First-principles data

formula  expt.  theory  result
MoS2 (0001) [P63/mmc]/MoTe2 (0001) [P63/mmc] stack, fit 2  the interface of MoTe2 with MoS2: valence band offset 0.9 eV (in size, atomically thin van der Waals heterostructure, XPS and UV-Vis absorption), conduction band offset 0.46 eV (in size, atomically thin van der Waals heterostructure, XPS and UV-Vis absorption)  r2SCAN+rVV10 with HSE06 band edges  valence band lineup (MoS2 measured from MoTe2) -0.399 eV; conduction band lineup (MoS2 measured from MoTe2) -0.162 eV
InP/In0.6875Ga0.3125P on In0.6875Ga0.3125P(001)  -  HSE06 with spin–orbit coupling  conduction band lineup (In0.6875Ga0.3125P measured from InP) 0.122 eV; valence band lineup (InP measured from In0.6875Ga0.3125P) 0.0956 eV; calculated bandgap of InP 1.41 eV; calculated bandgap of In0.6875Ga0.3125P 1.63 eV
NiO (100) [Fm-3m]/Ge (100) [Fd-3m] stack  -  r2SCAN+rVV10 with HSE06 band edges  valence band lineup (NiO measured from Ge) -1.65 eV; conduction band lineup (NiO measured from Ge) 2.31 eV
Ag/CdS (000-1) Schottky contact  -  r2SCAN  areal energy density of the interface 0.652 J/m²
Cd (10-10) [P63/mmc] on YInO3 (11-20) [P63cm]  -  r2SCAN+rVV10  minimum distance across the interface d_min 2.24 Å; interface dipole 0.390 eV
RuAl (100) [Pm-3m] on NaLuS2 (0001) [R-3m], fit 4  -  r2SCAN+rVV10  minimum distance across the interface d_min 2.33 Å; interface dipole 3.59 eV
θ-copper dialuminide  band gap 0 eV (Al2Cu type, a metal, no gap)  r2SCAN  calculated band gap 0.0 eV
junction between ZnxCd1−xSe (x = 0.4375) and HgxMg1−xSe (x = 0.25), pseudomorphic on Zn0.375Cd0.625Se(001)  -  HSE06 with spin–orbit coupling  conduction band lineup (Hg0.25Mg0.75Se measured from Zn0.4375Cd0.5625Se) 0.176 eV; valence band lineup (Zn0.4375Cd0.5625Se measured from Hg0.25Mg0.75Se) 0.336 eV; calculated bandgap of Zn0.4375Cd0.5625Se 1.67 eV; calculated bandgap of Hg0.25Mg0.75Se 2.18 eV